Computed values

a fit to the RPA's screening (on r²SCAN's bands) gives Cd2SrP2 [P-3m1] an inverse screening length of 1.24 Å⁻¹.
a fit to the RPA's screening (on r²SCAN's bands) gives wollastonite (CaSiO3) [P-1] an inverse screening length of 1.41 Å⁻¹.